Simulation summary

Compound  Case  Theory  Remark  Quadrupole coupling C_Q of ¹⁷O [MHz]
low-density a-InGaZnO4 model with ρ = 5.53 g·cm⁻³  O atom (bonded to 1 Ga and 3 Zn; 4.00 Å from the defect) at an O vacancy holding two H (charge 0; as two H on metals; the missing O was bonded to 2 In and 1 Zn; nearest metals In at 2.0 Å, Zn at 2.1 Å, In at 2.1 Å, Zn at 3.6 Å and Zn at 3.6 Å)  HSE06 on r2SCAN geometries  such values missed their lab check; a learned potential made the glass  2.93
amorphous In-Ga-Zn-O (In:Ga:Zn = 2:1:1)  O atom (bonded to 2 In and 1 Zn at 1.93 to 2.21 Å), undefected host, quenched structure no. 3  LAK on r2SCAN geometries  such values missed their lab check; a learned potential made the glass  1.67